Computed values

rhombohedral AlMg₂SbO₆ (R3); r2SCAN; theoretical density 4.77 g/cm3; energy relative to competing phases 0 meV per atom; cohesive energy (E_coh) 5.28 eV/atom
GdO (P3m1); r2SCAN+rVV10; theoretical density 8.21 g/cm3; energy relative to competing phases 67 meV per atom; cohesive energy (E_coh) 6.65 eV/atom; DOS at the Fermi level 0.13 per eV per atom
orthorhombic Sc₁₆CsN₁₆ (Cmmm); r2SCAN; theoretical density 3.96 g/cm3; energy relative to competing phases 91 meV per atom; cohesive energy (E_coh) 6.32 eV/atom; DOS at the Fermi level 0.08 per eV per atom
hexagonal Pt₃K₂Sb₃ (P6₃/mcm); r2SCAN+rVV10; theoretical density 6.69 g/cm3; energy relative to competing phases 312 meV per atom; cohesive energy (E_coh) 3.79 eV/atom; DOS at the Fermi level 0.44 per eV per atom
rhombohedral ordered BaGe₁.₅Si₀.₅ (R32); r2SCAN+rVV10; theoretical density 5.36 g/cm3; energy relative to competing phases 31 meV per atom; cohesive energy (E_coh) 4.14 eV/atom
trigonal Pt₁₇AgS₃₆ (P-3m1); HSE06+D3; theoretical density 8.43 g/cm3; energy relative to competing phases 39 meV per atom
rhombohedral AlCo₃O₆ (R3); r2SCAN; theoretical density 5.88 g/cm3; energy relative to competing phases 21 meV per atom; cohesive energy (E_coh) 5.28 eV/atom
orthorhombic Pt₄La₃ (Immm); r2SCAN; theoretical density 11.63 g/cm3; energy relative to competing phases 25 meV per atom; cohesive energy (E_coh) 6.13 eV/atom; DOS at the Fermi level 0.64 per eV per atom